Simulation summary

With r²SCAN, we obtain for monoclinic La₂O(CN₂)₂ (Pm) a computed energy gap of 3.27 eV.
With r²SCAN, we obtain for orthorhombic KMg₂InCl₆ (potassium magnesium indium chloride) (Pmn2₁) a computed energy gap of 4.11 eV.
Calculations on CaC₂-III (C2/m) with r²SCAN yield a computed energy gap of 2.61 eV.
With r²SCAN+rVV10, we obtain for NiAsTe (P213) a computed energy gap of 0.00 eV.
With HSE, we obtain for K2GeSe3 (P-1) a computed energy gap of 2.77 eV.
With r²SCAN, we obtain for CsCo5S4 (C2/m) a computed energy gap of 0.00 eV.
Calculations on Rb2NaLuF6 (Fm-3m) with DD-r²SCANH with spin-orbit coupling yield a computed energy gap of 12.43 eV.
Calculations on orthorhombic Cs₂Ag₂ZrTe₄ (cesium silver zirconium telluride) (C222) with HSE yield a computed energy gap of 1.98 eV.
With HSE, we obtain for tetragonal SrMnBeAs₂ (strontium manganese beryllium arsenide) (P4/nmm) a computed energy gap of 1.07 eV.
Calculations on Li6Ge2C6Te5 (R-3m) with HSE yield a computed energy gap of 0.00 eV.
With HSE, we obtain for rhombohedral K₄HgP₂ (potassium mercury phosphide) (R3̄m) a computed energy gap of 1.58 eV.
With HSE, we obtain for LiCa2Ir (Fm-3m) a computed energy gap of 0.00 eV.
Calculations on Sr2BN2Cl (Pnma) with HSE yield a computed energy gap of 3.95 eV.
Calculations on CsLuPoTe (I212121) with HSEsol yield a computed energy gap of 2.72 eV.
With r²SCAN, we obtain for Sc3TiFe2Si4 (Cm) a computed energy gap of 0.00 eV.
Calculations on hexagonal RbCoCl₃ (rubidium cobalt chloride) (P6₃/mmc) with r²SCAN+U+rVV10 yield a computed energy gap of 2.95 eV.